Computed values

Within r2SCAN meta-GGA, VTa3O8 (001) [#8] is found to have a surface energy of 0.95 J m⁻².